Calculated properties

We ran PET-OMat-S (machine-learned potential) on trigonal Pt₂AgGa₂ in P-3m1 and found that its B0 is 124 GPa. When tetragonal MoRu₂Cu in P4/mmm is calculated with PET-OMat-S (machine-learned potential), the B0 is 241 GPa. We ran PET-MAD-S 1.6+D3(BJ) (machine-learned potential) on hexagonal ordered In₀.₂₅Al₀.₇₅Te in P6₃mc and found that its B0 is 27 GPa. When cubic GaY₂Ag in Fm-3m is calculated with PET-OMAD-S (machine-learned potential), the B0 is 67 GPa. We ran MACE-MPA-0 (machine-learned potential) on orthorhombic MgSn₂Sb₂ in Cmc2₁ and found that its B0 is 24 GPa. We ran DFT (PBEsol) on Y5Te in P4/mmm and found that its B0 is 48 GPa. We ran DFT (PBEsol) on orthorhombic MgPb₂SSe₂ in Cmc2₁ and found that its B0 is 43 GPa. When tetragonal Be₂CdHgS₄ in I-4 is calculated with DFT (PBEsol), the B0 is 77 GPa.